Simulation summary

| crystal | system | functional | remark | result |
|---|---|---|---|---|
| rearranged form of fluorinated α-Al2O3(1-102), with terminal F and bridging F, after adsorbing 4.9 HF per nm² | 1.22 nm² cell | r2SCAN+rVV10 | a rebuilt layer, which a real surface needn't reach; from a provisional projection | mean ICOHP of the intact O–Al back bonds before modification, for surface O bonded to 1 H of the added atoms -6.17 eV; avg. ICOHP (O–Al back bonds, intact), after modification, surface O bound to 1 added H -4.63 eV |
| initially unpassivated aluminum (100) surface with iodine adsorbed to an areal density of 6.3 atoms/nm² | 1.27 nm² cell | r2SCAN+rVV10 | a rebuilt layer, which a real surface needn't reach; from a provisional projection | ICOHP_avg before modification (unbroken backbonds to Al neighbors, lifted surface Al coordinated to 1 added I) -2.58 eV; ICOHP averaged over the remaining back bonds to Al after the modification step, for a lifted surface Al bonded to 1 of the added I atoms -2.47 eV |